- Pd20Te7 (R-3), B substituting for Te (12-fold site), 1 in 7: mBEEF (remark: doubtful: it includes the strain energy of another functional's geometry) substitution energy 1.98 eV
- Hf4S (P2/c): DFT-r2SCAN cell volume per atom 21.0 Å³/atom
- BaMnRhAsP (C222₁): DFT-PBEsol cell volume per atom 19.3 Å³/atom
- In₃Al₄As₄Sb₃ (P1), neutral Sb antisite on the In site (next to 4 Sb), 42-atom cell, from the pure elements: DFT-HSE06 (remark: doubtful: it includes the strain energy of another functional's geometry) formation energy E_f 1.65 eV
- Ba2UMnO6 (Fm-3m): DFT-HSE06 computed highest occupied to lowest unoccupied eigenvalue gap 1.765 eV, maximum local spin moment 4.067 μB
- YBiO₂I₂, Te-for-I substitution (next to 1 Bi, 4 I, 4 O and 4 Y) in a sheet, 1 in 8: r2SCAN+D3(BJ) substitution energy 2.39 eV
- CdI2-type hafnium diselenide: CAM-B3LYP computed largest gap near EF 3.730 eV, computed highest occupied to lowest unoccupied eigenvalue gap 3.730 eV; vs experimental value: band gap = 1.1 eV
- (100)-oriented CrB-type tantalum monoboride surface, 9.8 Å film: DFT-r2SCAN electron work function 4.26 eV; vs experimental value: TaB (Cmcm): work function = 2.9 eV